Calculated properties

We ran HISS on an O vacancy in amorphous In-Ga-Zn oxide (In:Ga:Zn = 4:1:1) (23 sampled sites that can trap electrons, Fermi level at the conduction band minimum) (remark: a learned potential made the glass; not checked against measurements) and found that its proportion of sites with equilibrium charge state +2 is 61 % and its proportion of sites with equilibrium charge state 0 is 39 %.